First-principles data

r²SCAN gives the (011) surface of LaNi2Al5 (Immm) (ending in La over Al) a vacuum work function of 2.4 eV.

DD-RSH-CAM predicts that arsenic replacing nitrogen in h-BN (P6$_{3}$/mmc) has a (2-/-) thermodynamic transition level above the valence band edge of 6.40 eV and a (2-/-) thermodynamic transition level below the conduction band edge of 0.34 eV.

r²SCAN with HSE06 band edges predicts that europium replacing lanthanum in BaLa$_{2}$ZnO$_{5}$ (I4/mcm) has a zero-phonon line for hole capture in charge state -1 of 2.73 eV, a Franck–Condon shift for hole capture at charge -1 of 0.78 eV, an avg. phonon energy (h⁺ capture at q = -1) of 47 meV, a lower limit on the Huang–Rhys factor for hole capture by a center of charge -1 of 16.4, a classical energy barrier for hole capture by multiphonon emission at charge -1 of 1.22 eV and an E$_{em}$ (radiative h⁺ capture, initial charge -1) of 1.95 eV.

r²SCAN+rVV10 with HSE06 band edges gives a tellurium monovacancy in CsTmZnTe$_{3}$ (Cmcm) (8f (0, 0.38, 0.55), growth conditions giving the lowest defect formation energy) (remark: further charges may be stable) a formation energy for E$_{F}$ in the middle of the band gap of 1.66 eV.